## Ca₃SbBO₃ in #194
r2SCAN meta-GGA results
largest eigenvalue of κ_lat (r2SCAN, phonon BTE, T = 300 K): 3.02 W m-1 K-1

## YVO4 in I41/amd
r2SCAN meta-GGA results
largest eigenvalue of κ_lat (r2SCAN, phonon BTE, T = 300 K): 11.46 W m-1 K-1